Calculated properties

Compound  Case  Functional  Remark  Thermochemical threshold at 0 K [eV]
dissociative (e,2e) ionization of gas-phase Fe(CO)₄(N₂) to N₂⁺ and neutral Fe(CO)₄  -  B2GP-PLYP-D3(BJ)//ωB97X-D3(BJ)  this method's mean absolute error is over its lab check's limit; the double hybrid and the other functionals disagree; a ground state's spin is unsure; spin-contaminated  17.51
gas-phase ion-pair formation e⁻ + SiCl3(iPr-amd) → SiCl3⁻ + iPr-amd⁺ (rearranged) + e⁻  iPr-amd: N,N'-diisopropylacetamidinato  ωB97M-V//ωB97X-D3(BJ)  not checked against measurements  6.85
gas-phase dissociative electron attachment e⁻ + ScH(NEtMe)2 → ScH(NEtMe) + NEtMe⁻  -  r2SCAN-D4//ωB97X-D3(BJ)  not checked against measurements  3.09
gas-phase ion-pair formation e⁻ + MoCpCl(CO) → MoCp(CO)⁺ + Cl⁻ + e⁻  -  CCSD(T)//ωB97X-D3(BJ)  not checked against measurements; some of this molecule's thresholds have a large triples correction  7.44
the gas-phase dissociative electron attachment e⁻ + Mg(OEt)2 → Mg(OEt)⁻ + OEt  -  CCSD(T)//ωB97X-D3(BJ)  not checked against measurements; a structure keeps a stray imaginary mode  2.91
gas-phase dissociative ionization e⁻ + SiEt(NMe2) → SiEt + NMe2⁺ (rearranged) + 2 e⁻  -  CCSD(T)//ωB97X-D3(BJ)  not checked against measurements  9.79
gas-phase dissociative electron attachment e⁻ + BMe2(SiMe3) → BMe2⁻ + SiMe3  -  ωB97M-V//ωB97X-D3(BJ)  not checked against measurements  3.66
the gas-phase dissociative electron attachment e⁻ + Fe(dmbd)(CO)3 → Fe(CO)3⁻ + dmbd  dmbd: 2,3-dimethylbutadiene  ωB97M-V//ωB97X-D3(BJ)  not checked against measurements; the double hybrid and the other functionals disagree; a ground state's spin is unsure  1.08
gas-phase dissociative electron attachment e⁻ + Te(tBu)Cl → TeCl + tBu⁻  -  B2GP-PLYP-D3(BJ)//ωB97X-D3(BJ)  not checked against measurements  2.24
gas-phase ion-pair formation e⁻ + Fe(CO)4(NCMe) → Fe(CO)3(NCMe)⁻ (rearranged) + CO⁺ + e⁻  NCMe: acetonitrile  ωB97M-V//ωB97X-D3(BJ)  not checked against measurements; the double hybrid and the other functionals disagree  13.72
gas-phase dissociative ionization e⁻ + AlMe2(dmae) → AlMe2 + dmae⁺ (rearranged) + 2 e⁻  dmae: 2-dimethylaminoethoxo  CCSD(T)//ωB97X-D3(BJ)  not checked against measurements  10.64
dissociative (e,2e) reaction of gas-phase SeCl(NiPr₂) leading to neutral SeCl and structurally rearranged NiPr₂⁺  -  CCSD(T)//ωB97X-D3(BJ)  not checked against measurements  7.07
gas-phase ion-pair formation e⁻ + VCl3(OSiMe3) → VCl2(OSiMe3)⁺ + Cl⁻ + e⁻  -  PBE0-D3(BJ)//ωB97X-D3(BJ)  not checked against measurements  7.80
gas-phase dissociative electron attachment e⁻ + SbH(iPr)2 → Sb(iPr)2 + H⁻  -  PBE0-D3(BJ)//ωB97X-D3(BJ)  not checked against measurements  2.16
the gas-phase ion-pair formation e⁻ + HfF2(NMe2)2 → HfF2(NMe2)⁻ + NMe2⁺ (rearranged) + e⁻  -  ωB97M-V//ωB97X-D3(BJ)  not checked against measurements  9.07
gas-phase dissociative ionization e⁻ + MgCp2(NH3) → MgCp2⁺ + NH3 + 2 e⁻  -  B2GP-PLYP-D3(BJ)//ωB97X-D3(BJ)  not checked against measurements  8.36
gas-phase dissociative electron attachment e⁻ + YCl2(NHtBu) → YCl2 + NHtBu⁻  -  CCSD(T)//ωB97X-D3(BJ)  not checked against measurements  3.38
gas-phase dissociative electron attachment e⁻ + NiF(iPr-amd) → NiF⁻ + iPr-amd  iPr-amd: N,N'-diisopropylacetamidinato  PBE0-D3(BJ)//ωB97X-D3(BJ)  not checked against measurements; a ground state's spin is unsure  2.46
gas-phase ion-pair formation e⁻ + AsMe2(NHtBu) → AsMe2⁻ + NHtBu⁺ (rearranged) + e⁻  -  B2GP-PLYP-D3(BJ)//ωB97X-D3(BJ)  not checked against measurements  7.04
gas-phase dissociative electron attachment e⁻ + PtCpMe3 → PtMe3 + Cp⁻  -  B2GP-PLYP-D3(BJ)//ωB97X-D3(BJ)  not checked against measurements  1.64
gas-phase ion-pair formation e⁻ + NbCl4(SMe) → NbCl4⁻ + SMe⁺ (rearranged) + e⁻  -  CCSD(T)//ωB97X-D3(BJ)  not checked against measurements; some of this molecule's thresholds have a large triples correction  7.46
the gas-phase dissociative ionization e⁻ + Pt(CO)3(NMe3) → Pt(CO)3⁺ + NMe3 + 2 e⁻  -  ωB97M-V//ωB97X-D3(BJ)  not checked against measurements  8.78
gas-phase ion-pair formation e⁻ + IrCp(CO)(thf) → IrCp(thf)⁻ (as loosely held pieces) + CO⁺ + e⁻  thf: tetrahydrofuran  r2SCAN-D4//ωB97X-D3(BJ)  not checked against measurements; a ground state's spin is unsure  16.64
gas-phase dissociative ionization e⁻ + SeH(hmds) → SeH⁺ + hmds + 2 e⁻  hmds: bis(trimethylsilyl)amido  ωB97M-V//ωB97X-D3(BJ)  not checked against measurements  12.30
gas-phase dissociative ionization e⁻ + SiEt(NMe2)2 → Si(NMe2)2 + C2H5⁺ + 2 e⁻  -  CCSD(T)//ωB97X-D3(BJ)  not checked against measurements  9.65
gas-phase dissociative electron attachment e⁻ + PhPO3H2 → C6H6O3P⁻ (SMILES [O]P(=O)(O)c1ccccc1) + H  parent molecule: phenylphosphonic acid  CCSD(T)//ωB97X-D3(BJ)  not checked against measurements  0.56
gas-phase ion-pair formation e⁻ + Co(NH2)(iPr-amd) → Co(NH2)⁻ + iPr-amd⁺ (rearranged) + e⁻  iPr-amd: N,N'-diisopropylacetamidinato  B2GP-PLYP-D3(BJ)//ωB97X-D3(BJ)  not checked against measurements  8.72
gas-phase dissociative ionization e⁻ + Ge(NH2)(dmamp) → Ge(dmamp) + NH2⁺ + 2 e⁻  dmamp: 1-dimethylamino-2-methyl-2-propoxo  PBE0-D3(BJ)//ωB97X-D3(BJ)  not checked against measurements  14.47
gas-phase ion-pair formation e⁻ + ScCl3(NMe3) → ScCl2(NMe3)⁺ + Cl⁻ + e⁻  -  B2GP-PLYP-D3(BJ)//ωB97X-D3(BJ)  not checked against measurements  7.79
gas-phase ion-pair formation e⁻ + InCl2(hfac) → InCl(hfac)⁺ + Cl⁻ + e⁻  hfac: hexafluoroacetylacetonato  B2GP-PLYP-D3(BJ)//ωB97X-D3(BJ)  not checked against measurements  8.03
gas-phase ion-pair formation e⁻ + PdCp(NH2) → Pd(NH2)⁺ + Cp⁻ + e⁻  -  CCSD(T)//ωB97X-D3(BJ)  not checked against measurements; some of this molecule's thresholds have a large triples correction  8.64
gas-phase dissociative ionization e⁻ + Cu(acac)(PMe3) → Cu(acac)⁺ + PMe3 + 2 e⁻  acac: acetylacetonato  r2SCAN-D4//ωB97X-D3(BJ)  not checked against measurements; the double hybrid and the other functionals disagree  9.36